Task: estimate the WC result for PbS (11-20) (P6₃/mmc, hexagonal) (8.1-Å-thick slab).
Answer: calculated electronic band gap 0.89 eV
In experiments on bulk PbS (Fm-3m), the band gap is 0.42 eV (300 K).

Q: What does r2SCAN-L give for orthorhombic IrSi?
A: The calculated electronic band gap is 0.00 eV.

Q: What does HSE06 give for Ti₈Si (I4/mmm, tetragonal)?
A: The calculated electronic band gap is 0.00 eV.

Q: What does r2SCAN+rVV10 give for Hf₂PSe (11-20) (R3m, rhombohedral) (5.4-Å-thick slab)?
A: The calculated electronic band gap is 0.00 eV.

Q: What does HISS give for a nanosheet of BiRhBr₆ (C2, monoclinic) (1-layer)?
A: The calculated electronic band gap is 3.30 eV.

Q: What does HSE06 give for Sc₅GeTe₄ (110) (I4/m, tetragonal) (12.9-Å-thick slab)?
A: The calculated electronic band gap is 0.00 eV.

Task: estimate the mBEEF result for NbRh (Pmma, orthorhombic).
Answer: calculated electronic band gap 0.00 eV
In experiments on it, the band gap is 0 eV (B19, a metal, no gap).

Q: What does HSEsol give for ordered Cu₄Si₀.₅Ge₀.₅ (P4/m, tetragonal)?
A: The calculated electronic band gap is 0.00 eV.

Q: What does r²SCAN give for Pt₅Ni₇ (001) (C2/m, monoclinic) (16.4-Å-thick slab)?
A: The calculated electronic band gap is 0.00 eV.

Task: estimate the LDA result for a nanosheet of ZnTe (R-3m, rhombohedral) (3 layers thick).
Answer: calculated electronic band gap 1.10 eV
Measurements on bulk ZnTe (F-43m) find a band gap of 2.26 eV (bulk).

Task: estimate the sX-LDA result for Pb₄SSeTe₂ (Cm, monoclinic).
Answer: calculated electronic band gap 0.65 eV

Q: What does HSE06 give for AgP₃O₈ (C2/m, monoclinic)?
A: The calculated electronic band gap is 5.08 eV.

Q: What does HSE06 give for RbCaCl₃ (101) (P4/mbm, tetragonal) (6.5-Å-thick slab)?
A: The calculated electronic band gap is 5.61 eV.

Task: estimate the HISS result for KGeF₂Cl (010) (P2₁/m, monoclinic) (5.9-Å-thick slab).
Answer: calculated electronic band gap 5.58 eV

Task: estimate the HSE06 result for Ag₂SnTe₃ (110) (Cmc2₁, orthorhombic) (6.7-Å-thick slab).
Answer: calculated electronic band gap 1.47 eV
When bulk Ag2SnTe3 (phase not stated) is measured, the band gap is 0.08 eV (electrical).

Task: estimate the HSEsol result for the (11-20) surface of CoNi3 (P-6m2) (3.7 Å film).
Answer: calculated electronic band gap 0.00 eV